Simulation summary

We ran r²SCAN on an In atom (neighbours O at 2.08, 2.11, 2.11, 2.16, 2.23 and 2.35 Å; nearest metal In at 3.20 Å; 3.78 Å from the defect) at an O vacancy holding one H (charge 0; as H on metal; the missing O was bonded to 1 In and 2 Ga; nearest metals Ga at 1.8 Å, Ga at 2.2 Å, In at 2.4 Å, In at 3.2 Å and In at 3.7 Å) in amorphous InGaZnO4 cooled from the melt at 3 K/ps (remark: not checked against measurements; a learned potential made the glass; it may ionize in a larger cell; this method's Ga and In couplings were 30 to 70% too small in two measured radicals; the isotropic part lacks core polarization; this form is never the stable one in HSE06) and found that its isotropic part of the ¹¹⁵In hyperfine tensor is 86.5 MHz, its ¹¹⁵In A-tensor principal value (smallest by absolute value) is 85.4 MHz, its second-strongest principal hyperfine coupling to the indium-115 nucleus is 85.6 MHz and its ¹¹⁵In HFCC (largest-magnitude principal component) is 88.4 MHz.